Computed values

Mo4SSe7 (space group Pm, monoclinic), -1.2% [100] uniaxial strain by PBE+D3(BJ) => theoretical energy band gap 0.72 eV
HfO6Pb2Ti (space group P4mm, tetragonal) by PBEsol => hole effective mass (harmonic mean over directions) 0.504 m₀
Cu3In2AlO6 (space group C2/m), +4.5% biaxial strain in the (010) plane, other dimensions held by PBEsol => theoretical energy band gap 0.28 eV
Ge2La2Mg (space group P4/mbm, tetragonal), -3% strain along the [110] axis, no transverse cell relaxation by PBEsol => mean distance to the closest neighbouring atom 2.822 Å, min. La–1NN distance 3.044 Å, distance from La to its farthest first-shell neighbor 3.884 Å
ScNbO4 (space group Cmmm), +3% uniaxial strain along [010], other dimensions held by PET-OMat-S (machine-learned potential) => strain energy Es 8.291 meV per atom, applied uniaxial stress (σ > 0 for tension) 6.787 GPa
CoFe4Ni (space group Pm, monoclinic) by PBEsol => cell length a 2.419 Å, lattice parameter b 3.963 Å, c lattice constant 6.847 Å, calculated density 8.625 g/cm^3, mean distance to the closest neighbouring atom 2.408 Å, conventional unit cell angle β 90.23 °
CaPdCoP2 (space group I-4m2) by optB86b-vdW => density of electronic states g(E) within roughly 0.4 eV on either side of the Fermi level 0.561 states/eV per atom, largest atomic spin magnetic moment 1.025 μB
GeNiPt7Si7 (space group Pm, monoclinic), +1.2% [010] uniaxial strain by PBE => mean atomic volume 15.2 Å3/atom